Simulation summary

Sc2Ru3Co in R-3m
functional: DFT (LDA)
net magnetization: 0.04 μB/atom

LaRbS₂ in R-3m
functional: DFT-HSE06
average electron effective mass: 0.58 mₑ

PtGeSe in P213
functional: PET-MAD-S 1.6 (machine-learned potential)
isotropic shear modulus μ (Hill approximation): 69.20 GPa
E_Hill: 175.9 GPa
second-order elastic constant C11: 241.2 GPa
second-order elastic constant C12: 71.12 GPa
second-order elastic constant C44: 60.25 GPa
max. Γ phonon freq. (computed cell): 241.5 1/cm

ZrSeHI, 2D form, 180°-twisted bilayer, Se-on-I stacking
functional: rev-vdW-DF2
interlayer binding energy of the bilayer: 0.209 J m⁻²

Pd₄Mn₄Co₂PtFe in P1, 2/2 superlattice
functional: MACE-MPA-0 (machine-learned potential)
remark: not the ground state
formation energy from the elements: -0.05 eV per atom

ordered ZrTe₀.₅Se₀.₅ in Pmc2₁, 1/1 superlattice
functional: DFT-PBEsol
theoretical bandgap energy: 0.00 eV

CsCl-type RuSi in Pm-3m
functional: RPA@r2SCAN
formation energy from the elements: -0.58 eV per atom
lab value: RuSi (phase not stated): formation enthalpy = -67 kJ/mol (298 K)

SiSSe in C2/m
functional: r2SCAN+D3(BJ)
volume per atom: 26.2 Å3/atom